Calculated properties

compound; symmetry; system; theory; result
NaCaMn2(HPO4)2(PO4); C2/c; -; r²SCAN+U and HSE06; highest longitudinal-optic (LO) polar mode frequency 2711 cm⁻¹
NiPtF6; P-31c; 600 K; r²SCAN+U; "lattice contribution to the thermal conductivity 3.9 W m⁻¹ K⁻¹; lattice thermal conductivity κl in the absence of isotopic disorder 4.0 W m⁻¹ K⁻¹; lattice thermal conductivity at a grain size of 100 nm 3.2 W m⁻¹ K⁻¹; lattice thermal diffusivity αL 1.2 mm²/s; volumetric heat capacity at constant volume 3.33 MJ/(m³ K); heat-capacity-weighted mean anharmonic linewidth relative to frequency (%) 4.4"